| Crystal | Case | Functional | Remark | Binding energy E_b of the fluorine 1s level with respect to the vacuum level of the surface without adsorbates (calibrated to one measured line) [eV] |
|---|---|---|---|---|
| hydroxylated (-111) face of monoclinic-phase HfO₂ bearing 2.3 terminal and 2.3 bridging OH groups per square nanometer | F atom (bonded to Mo, and to Hf of the surface; one of 3 alike) of intact adsorbed MoF6, adsorption density 0.76 nm⁻² | HSE06 ΔSCF on r2SCAN+rVV10 geometries | its lab check passed, but had no case like this; partly dissociated, with a bond stretched by over 18% | 690.01 |
| a-Al₂O₃ functionalized with OH at 7.2 groups/nm² | F atom (bonded to W; one of 6 alike) of intact adsorbed WF6, adsorption density 0.90 nm⁻² | HSE06 ΔSCF on r2SCAN+rVV10 geometries | its lab check passed, but had no case like this; one small patch, and a learned potential made the glass; the surface is metastable, as it has a lower form; a bond of the surface opens; less sure, as electrons probably drifted into a level that the hole pulls down | 691.03 |